{"formula": "F₆RuSb", "sg": "R-3", "xc": "DFT (r2SCAN)", "largest spin moment on one atom [μB]": 0.738}
{"formula": "CsLiAuBi", "sg": "Ama2", "xc": "r2SCAN+D3(BJ)", "remark": "doubtful: it includes the strain energy of another functional's geometry", "formation energy [eV/atom]": -0.4}
{"formula": "RbLi2ScAs2", "sg": "P-3m1", "xc": "MACE-MPA-0 (machine-learned potential)", "remark": "without LO-TO splitting", "highest zone-center phonon frequency [cm-1]": 415}
{"formula": "Cd₂O₆PY", "sg": "R-3", "xc": "DFT (r2SCAN)", "hole mass (harmonic mean over directions) [m_e]": 3.268}
{"formula": "La₂O₆SiZn", "sg": "R-3", "xc": "DFT (PBEsol)", "mean electron effective mass [m_e]": 1.55}
{"formula": "La2Ag3AuSi4", "sg": "C222", "case": "at 3 GPa", "xc": "r2SCAN+SOC", "volume [Å³/atom]": 19}
{"formula": "CaLaPdZn₂", "sg": "Imm2", "case": "+2.4% (100) biaxial strain", "xc": "DFT (r2SCAN)", "remark": "without LO-TO splitting", "highest zone-center phonon frequency [cm-1]": 206}
{"formula": "Ti3MoC4", "sg": "R-3m", "xc": "SevenNet-0 (machine-learned potential)", "formation energy [eV/atom]": -0.7}